First-principles data

the Pd3AgCu2 (10-10) surface (space group P-3m1, no. 164) (9.4 Å slab) was studied in r²SCAN+SOC, where its computed E_gap equals 0.00 eV.
AuAlS2 (space group Ibam, no. 72) was studied in DD-RSH-CAM, where its computed E_gap equals 2.80 eV.
The (11-20) surface of Ti2AlC (space group R3m) (4.5 Å film) was studied in HISS, where its computed E_gap equals 0.00 eV. In experiments on bulk Ti2AlC (MAX phase), the band gap is 0 eV (metallic, no gap).
Within hybrid DFT (HSE06), the (010) surface of MoPt2Ge3 (space group Pmc21) (9.3 Å film) is found to have a computed E_gap of 0.00 eV.
the La3Zn2 (101) surface (space group I4/mmm, no. 139) (3.7 Å slab) was studied in HISS, where its computed E_gap equals 0.00 eV.
Within HSE03, the SrRuRhP2 (100) surface (space group I-4m2, no. 119) (7.9 Å slab) is found to have a computed E_gap of 0.00 eV.
the CrRh3 (100) surface (space group I4/mmm, no. 139) (3.7 Å slab) was studied in PBEsol+DMFT, where its computed E_gap equals 0.00 eV.
Within hybrid DFT (HSE06), the La2GaTe (001) surface (space group Cmcm, no. 63) (13.1 Å slab) is found to have a computed E_gap of 0.00 eV.
A thin film exposing the (11-20) face of Ti2GaN (thickness t ≈ 9 Å (ordered-cell indices), Hf substitution at the outermost Ti sites) was studied in hybrid DFT (HSE06), where its computed E_gap equals 0.00 eV.
Al5As3Se3 (space group Pmm2, no. 25) was studied in DFT (PBEsol), where its computed E_gap equals 1.13 eV.
Within hybrid DFT (HSE06), the SnTe2 (10-11) surface (space group P-3m1, no. 164) (9.3 Å slab) is found to have a computed E_gap of 0.00 eV.
Within hybrid DFT (HSE06), Sc3PdO (space group Cmcm, no. 63) is found to have a computed E_gap of 0.00 eV.